DFT results

r²SCAN gives a vacancy on the gallium sublattice neighboring a boron-on-gallium substitution in wurtzite gallium(III) nitride (charge -1, C1 symmetry, local vibrational mode: the 3rd highest of 6 found about its light atoms, in a phonon gap) (remark: its lab check passed, but had no case like this) an isotope shift of the harmonic wavenumber (¹⁰B in place of ¹¹B at the defect's B) of 3.2 cm-1.

r²SCAN gives a beryllium-on-silicon substitution in 4H-silicon carbide (4H polytype, charge -1, Cs symmetry, local vibrational mode: the 3rd highest of 3, mainly a stretch of C-Be, in a phonon gap) (remark: its lab check passed, but had no case like this) an isotope shift of the harmonic wavenumber (¹³C in place of ¹²C at a C 1.83 Å from the defect's Be) of -15.2 cm-1.